First-principles data

We ran DFT (r2SCAN) on interstitial C (C_i) in monoclinic HfO2 (P21/c, no. 14) (net spin moment: 0 μB for charge 0, 1 μB for charge -1, metastable defect configuration for charge 0) (remark: one charge is never the lowest (negative U); the host also self-traps holes; such energies were too low in their lab check) and found that its vertical emission energy for radiative capture of a hole by the defect in charge state -1 is 1.51 eV and its vertical absorption energy for exciting a valence band electron to the defect at charge 0 is 4.34 eV.

When the reaction C2H5O* + H2 → EtOH + H* at a full inhibitor layer of ethanol (bound by EtOH → C2H5O* + ½ H2; 5.7 per nm²) on bare (0001) face of ruthenium (surface cell area 1.57 nm²) is calculated with rev-vdW-DF2//r2SCAN+rVV10 (remark: r2SCAN+rVV10 missed its lab check on layers' densities and losses), the reaction energy from the separated reactants to the adsorbed products is -0.62 eV, the ΔE_r for non-interacting reactants going to non-interacting products is -0.05 eV and the E_des of the gaseous product is 0.56 eV.

We ran r2SCAN+rVV10 on the hydroxylated MgO(111) surface (13.1 bridging OH per nm²) after adsorption of 6.6 HF per nm² (0.92 nm² supercell) (remark: a rebuilt layer, which a real surface needn't reach) and found that its E_VBM − E_vac for the upper half of the slab is -5.95 eV and its LUMO level of the upper half of the slab relative to vacuum is -0.97 eV.

When a surface Ir atom (bonded to 9 Ir, and to Si of the adsorbate; 1.2 Å below the adsorbate-free surface's top heavy atom) beside reacted SiH2Cl2 (split into ClHSi (on Ir and O), OH (with O from the slab, with no bond to the surface) and Cl (on Ir)) on 0.25 ML O(fcc)/Ir(111)-(2×2) (coverage = 0.98/nm2) is calculated with r2SCAN+rVV10 (remark: other products may be lower), the smallest bond length d(Ir–Ir) is 2.68 Å, the longest Ir–Ir bond is 2.75 Å and the distance from surface Ir to the bonded Si atom of the adsorbate is 2.32 Å.

When Y-substituted polar orthorhombic ZrO2 with Y on 6.25% of cation sites and 1.56% of the O sites vacant to compensate it (0% biaxial strain relative to the polar phase's (001) plane, lowest-energy orientation for this phase, one Zr30Y2O63 SQS cell) is calculated with DFT-LDA (remark: not checked against measurements), the energy above the polar Pca2_1 film is 0.0 meV per formula unit.

We ran r2SCAN+rVV10//rev-vdW-DF2 on CH2CH* → CH2C* + H* on N/Ti-terminated TiN(100) (remark: the same calculation in rev-vdW-DF2 missed its lab check) and found that its E_a from the adsorbed reactant is 1.21 eV.

We ran LAK ΔSCF on r2SCAN geometries on an In atom (with a share of the trapped electrons; neighbours O at 2.10, 2.33, 2.44 and 2.46 Å; nearest metal Zn at 2.66 Å; 3.22 Å from the defect) at interstitial H (charge -1; as a hydroxyl; nearest metals In at 2.5 Å, Zn at 2.5 Å, In at 2.9 Å, Zn at 3.0 Å and In at 3.2 Å) in amorphous In-Ga-Zn-O (In:Ga:Zn = 2:2:1) (remark: not checked against measurements; a learned potential made the glass; metals trap two of the electrons, and in HSE06 such forms are almost never as stable as charge +1; includes a lasting rearrangement of the glass; without the cell's charged background, about 0.2 eV higher per unit of positive charge) and found that its In 3d core-level shift (CLS) from the mean In binding energy in the pristine film is -0.45 eV.

We ran scalar-relativistic ωB97M-V on a free pair of neutral beryllium and tin atoms (lowest potential curve found, separated-atom asymptote set to zero) (remark: not checked against measurements) and found that its interatomic potential at 0.9 Å is 65.26 eV, its interatomic potential at 1 Å is 43.17 eV, its interatomic potential at 1.1 Å is 29.37 eV, its interatomic potential at 1.2 Å is 20.33 eV, its interatomic potential at 1.3 Å is 14.17 eV and its interatomic potential at 1.4 Å is 9.844 eV.

We ran r2SCAN ΔSCF on an O atom (neighbours Ga at 1.91 Å (which has 4 O), Ga at 1.94 Å (5 O), In at 2.17 Å (4 O); 3.69 Å from the defect) at interstitial H (charge -1; as H on metal; nearest metals In at 1.8 Å, Zn at 2.1 Å, In at 2.8 Å, Ga at 3.1 Å and Zn at 3.3 Å) in InGaZnO4 (amorphous, quench rate = 270 K/ps) (remark: not checked against measurements; a learned potential made the glass; usually not the lowest form at this charge; includes a lasting rearrangement of the glass; without the cell's charged background, about 0.2 eV higher per unit of positive charge) and found that its O 1s core-level shift (CLS) from the mean O binding energy in the pristine film is 0.01 eV.

When the decomposition of surface-bound Al(CH3)F2 to surface-bound AlF2 and CH3 on aluminum-terminated RuAl(100) is calculated with rev-vdW-DF2 (remark: this method puts whole depositions too far uphill), the surface reaction energy ΔE, each adsorbate in its own cell is 0.83 eV.

We ran transition-state theory on rev-vdW-DF2//r2SCAN+rVV10 on the reaction [C8H17S]* + HfCp(NMe2)3 → NMe2* + [C8H17S]Hf(C5H5)(NMe2)2 (HfCp(NMe2)3 = (cyclopentadienyl)tris(dimethylamido)hafnium) at a full inhibitor layer of 1-octanethiol (bound by OctSH → C8H17S* + ½ H2; 6.1 per nm²), less one molecule per cell, on bare (111) face of copper (1.48 nm² periodic slab, gas held at 10 Pa) (remark: not checked against measurements; a lower path may exist; from a constrained structure, not a true saddle; with estimated vibrations) and found that its log10 of the first-order rate constant for reaction of the adsorbed species, in s⁻¹, at 250 °C is -51.7.

When the gas-phase dissociation AuMe(C2H4)⁻ → Au(C2H4) + CH3⁻ is calculated with ωB97M-V//ωB97X-D3(BJ) (remark: not checked against measurements), the dissociation energy D_0 is 3.32 eV.

When the process SiClI3(g) + e⁻ → SiI3(g) + Cl⁺(g) + 2e⁻ is calculated with CCSD(T)//ωB97X-D3(BJ) (remark: not checked against measurements), the thermodynamic threshold energy at 0 K is 17.16 eV.

We ran HSE06 on r2SCAN geometries on an In atom (neighbours O at 2.12, 2.15, 2.16, 2.18 and 2.25 Å; H at 2.12 Å; nearest metal In at 3.19 Å; 2.12 Å from the defect) at interstitial H (charge 0; as H on metal; nearest metals Zn at 1.7 Å, In at 2.1 Å, Zn at 3.0 Å, Zn at 3.3 Å and In at 3.4 Å) in amorphous InZnO_x (In/Zn = 2/1) (remark: a learned potential made the glass; the structure isn't a minimum in HSE06; this form is never the stable one in HSE06) and found that its s-like net spin within the atom's PAW radius is -0.010 electrons, its p-projected spin density integrated over the atomic PAW sphere is 0.003 electrons and its net spin of d character in the atom's projector augmented-wave sphere is 0.015 electrons.

When wurtzite-type AlN with calcium substituted on 25% and tantalum on 12.5% of the cation sites (stress-free, single Al30Ca12Ta6N48 special quasirandom structure, lowest-barrier path found without constraints for polarization reversal in 48 formula units) is calculated with DFT (r2SCAN) (remark: not checked against measurements), the switching barrier E_b is 49.3 meV per formula unit.

We ran r2SCAN + spin-orbit coupling + Boltzmann transport with a constant mean free path on cubic Al12Mo (Im-3, no. 204) (at the r2SCAN equilibrium geometry) (remark: the same calculation in r2SCAN missed its lab check) and found that its ordinary R_H at 295 K (low-field limit, negative if electron-like) is -5.66 ×10⁻¹⁰ m³/C.

When the nearest metal to an H on metal at an O vacancy holding one H (charge -1; with two electrons trapped on metals) in amorphous Ga2O3 is calculated with HSE06 ΔSCF on r2SCAN geometries (remark: not checked against measurements; a learned potential made the glass; some sites include a lasting rearrangement of the glass; most sites are probably less stable than at charge +1), the Ga 2p ΔBE spread (1σ over the 10 selected sites that are Ga) is 0.30 eV.

When the reaction Mo(cht)(CO)3 → Mo(cht)(CO)2* + CO (Mo(cht)(CO)3 = tricarbonyl(cycloheptatriene)molybdenum) at a full inhibitor layer of acetic acid (bound by AcOH + NH2* → C2H3O2* + NH3; 4.3 per nm²), less one molecule per cell, on a-Si3N4 with 4.3 NH2/nm² and 4.3 NH/nm² (1.16 nm² periodic slab, gas held at 10 Pa) is calculated with transition-state theory on ωB97M-V//r2SCAN+rVV10 (remark: not checked against measurements; its edge-sharing tetrahedra may be unusually reactive; one patch of a glass that a learned potential made; the slab has a lower form; with estimated vibrations), the lg(r_net / s⁻¹) per site, competing pathways excluded, T = 150 °C is -7.8, the lg(r_net / s⁻¹) per site, competing pathways excluded, T = 250 °C is -6.6 and the lg(r_net / s⁻¹) per site, competing pathways excluded, T = 350 °C is -5.8.

We ran r2SCAN with semicore states on an O atom (bonded to 2 In, 1 Ga and 1 Zn at 1.98 to 2.18 Å) in amorphous In-Ga-Zn-O (In:Ga:Zn = 5:1:3) (quenched, defect-free, sample ID 3) (remark: such values missed their lab check; a learned potential made the glass) and found that its ¹⁷O QCC (C_Q) is 1.67 MHz.

When an F atom (bonded to Cl; F-Cl 1.71 Å; one of 2 alike) of gaseous chlorine trifluoride (ClF3) (isolated molecule) is calculated with r2SCAN on r2SCAN+rVV10 geometries, the ground-state Bader charge of F is -0.47 e and the Bader charge on F in the core-hole state, including the charge of the hole is 0.11 e.

When an oxygen divacancy (v_O–v_O) in zircon-type HfSiO4 (charge -1, spin 1/2, about C1 symmetry, nucleus: O with 1 Si at 1.60 Å and 2 Hf at 2.05 to 2.58 Å, 2.58 Å from the atom with the most spin) is calculated with r2SCAN on HSE06 geometries (remark: this charge is never the stable one; in a test radical the isotropic part was over 25% off the all-electron value), the isotropic ¹⁷O hyperfine constant A_iso is -12.5 MHz and the ¹⁷O dipolar hyperfine coupling T (A∥ = a_iso + 2T) is -1.34 MHz.

We ran transition-state theory on r2SCAN+rVV10 on the reaction Si-CH3 + H2O → Si-OH + CH4 of one molecule with one Si-CH3 bond in Si27C18O45H54 model of porous organosilicate glass (SiCOH) with two methyls for every three silicon atoms (attack at the Si of one SiO3C1 unit, 1.84 Å bond picked for low final-state energy, leaving C attached to 3 H and 1 Si at 110°, 111° and 111° to this bond) (remark: not checked against measurements; the glass is a bond-switching model; may be several orders of magnitude too high; no tunnelling or back reaction) and found that its log10 rate coefficient (s⁻¹, molecule already at the bond, 25 °C) is -20.5 and its log10 per-bond rate (s⁻¹, equilibrated with 1 bar of gas, 25 °C) is -24.4.

We ran DFT (r2SCAN) on a Zn atom (bonded to 4 O; 2.40 Å from the defect) at interstitial H (charge -1; as H on metal; nearest metals Ga at 1.7 Å, Zn at 2.0 Å, Zn at 2.4 Å, Zn at 2.8 Å and Zn at 3.2 Å) in amorphous In-Ga-Zn-O (In:Ga:Zn = 2:1:3) (remark: not checked against measurements; a learned potential made the glass; usually not the lowest form at this charge; without the cell's charged background, about 0.2 eV higher per unit of positive charge; with the core hole its sign may differ) and found that its initial-state ΔBE(Zn 1s) vs. the Zn mean in the defect-free film is -0.39 eV and its ΔE_B(Zn 1s, initial state) with respect to the same site in the defect-free cell is -0.20 eV.

When interstitial H in a non-crystalline In-Ga-Zn mixed oxide (In:Ga:Zn = 1:3:2 by moles of metal) is calculated with HSE06 (relaxed in HSE06) (remark: a learned potential made the glass; not checked against measurements; the RPA puts such levels lower in energy; some of its traps are shallow in r2SCAN, and may ionise in a larger cell), the standard deviation over samples of the +1/-1 transition level, between each charge's most stable site is 0.19 eV.

When a Si atom (bonded to 2 O at 1.64 to 1.66 Å and 2 Si at 2.30 to 2.33 Å; bonded to the added O; 0.7 Å into the Si from the Si/SiO2 interface at the channel's upper face) at a Si dangling bond (backed by two Si and one O) with added OH (charge 0; 0.2 Å into the amorphous SiO2 from the Si/SiO2 interface at the channel's upper face) in a stack of Si(001)/SiO2/HfO2 stack is calculated with PBEsol ΔSCF on HSE06 geometries (remark: atoms' shifts narrowly missed their lab check; one small model of the interface; the frozen core made Si's shifts 12% too large in test molecules), the Si 2p binding energy shift with respect to the same atom without the defect is 0.47 eV, the Si 2p ΔBE, initial-state part (with defect minus without, same atom) is 0.36 eV and the final-state (screening) contribution to the Si 2p binding energy shift relative to the same atom in the defect-free structure is 0.11 eV.

When polar orthorhombic HfO2 with C substituting for 3.12% of the cations (stress-free, one Hf31CO64 SQS, homogeneous ferroelectric reversal, oxygen shifting across the cation planes via the Pbcm phase) is calculated with HSE06 on r2SCAN+rVV10 geometries (remark: not checked against measurements), the switching barrier E_b is 256.2 meV per formula unit.

We ran r2SCAN-D4//ωB97X-D3(BJ) on electron-impact ion-pair formation from gas-phase MoF4Cl2 giving MoF4Cl⁺ and Cl⁻ (remark: not checked against measurements) and found that its thermodynamic threshold energy at 0 K is 8.10 eV.

We ran r2SCAN with HSE06 band edges on N on C's site in B4C (Cm) (on the 2a site with 4 B neighbours at a mean 1.56 Å, in the growth that favours it most, with chemical potentials relative to the elements of -2.73 eV for N and -0.55 eV for C) (remark: not checked against measurements) and found that its E_f(q = +1, E_F = E_VBM) is -0.12 eV, its E_f(q = 0, E_F = E_VBM) is 2.84 eV, its E_f(q = -1, E_F = E_VBM) is 5.29 eV and its midgap formation energy is 1.78 eV.

We ran r2SCAN+rVV10 on a surface Co atom (bonded to 9 Co, and to 2 C and Ru of the adsorbate; level with the adsorbate-free surface's top heavy atom) beside the adsorbed product of the step Ru(dmbd)(CO)3 → Ru(dmbd)(CO)2* + CO* (dmbd = 2,3-dimethylbutadiene) on adsorbate-free Co (0001) facet (coverage = 1.19/nm2) (remark: the product may have lower forms) and found that its smallest bond length d(Co–Co) is 2.38 Å, its longest Co–Co bond is 2.64 Å, its smallest r(Co–C) to the adsorbed species is 2.13 Å, its maximum bond length r_max(Co–C_ads) is 2.33 Å and its distance from surface Co to the bonded Ru atom of the adsorbate is 2.47 Å.

We ran B3LYP-D4/C-PCM on the aqueous-phase reaction of OH⁻ and N(CH3)4⁺ with the silicon cluster model Si(OH)3-SiH3 that breaks the Si–Si bond (extra explicit H2O: 3, etchant: 1 mol/L, preassociated, mechanism: associative) (remark: this method missed its lab check) and found that its Gibbs free energy rise ΔG (25 °C, between the two barrier-defining points of ωB97M-V) is 69.1 kJ mol⁻¹.

When an O atom (bonded to 1 In, 1 Ga and 2 Zn; 2.57 Å from the defect) at an O vacancy holding two H (charge +2; as one H on metal and a hydroxyl; the missing O was bonded to 1 In and 3 Zn; nearest metals Zn at 2.0 Å, Zn at 2.0 Å, In at 2.1 Å, Zn at 2.4 Å and Zn at 3.6 Å) in amorphous In-Ga-Zn oxide (In:Ga:Zn = 1:1:2) is calculated with LAK on r2SCAN geometries (remark: such values missed their lab check; a learned potential made the glass), the ¹⁷O QCC (C_Q) is 3.31 MHz.

When substitutional chlorine on the aluminum site in Al3Sc (Pm-3m, #221) is calculated with DFT (r2SCAN) (remark: not checked against measurements), the E_f − E_f,min for Cl sites, Al-rich limit bounded by zero native defect formation energy is 0.77 eV, the E_f − E_f,min for Cl sites, Sc-rich limit bounded by zero native defect formation energy is 0.00 eV and the relative formation energy of Cl (most stable site = 0) at chemical potentials midway between the two limits is 0.00 eV.